Crystal, Symmetry, Functional, Shear modulus of elasticity [GPa], Young's modulus E [GPa], Poisson ratio, Mass density [g/cm³], Bulk modulus B [GPa], Elastic anisotropy (universal index)
AuV6Ge, #200, r²SCAN, 84.5, 213, 0.26, 8.43, 147, 0.10